Mg4ZnO5 (space group R-3m) by HSE06 => total magnetic moment per atom 0.00 μB per atom
monoclinic ZnBePN₃ (space group Cc) by r²SCAN => heat of formation -0.84 eV/atom
Ba2Cu3Si (space group P6/mmm), (30-31) surface by r²SCAN => specific surface energy 0.69 J/m^2
hexagonal Ra₃GaN₃ (space group P6₃/m) by r²SCAN => bulk elastic modulus 32 GPa